Crystal  Space group  Functional  Result
CaRu4B4  P42/n, #86  r²SCAN  mean Bader charge (Ca) 1.43 e; mean Bader charge (Ru) -0.12 e; mean Bader charge (B) -0.24 e
C12H12Ag2CoN8  P-421c  r2SCAN+rVV10  mean Bader charge (Ag) 0.51 e; mean Bader charge (Co) 1.27 e; mean Bader charge (C) 0.60 e; mean Bader charge (N) -1.33 e; mean Bader charge (H) 0.10 e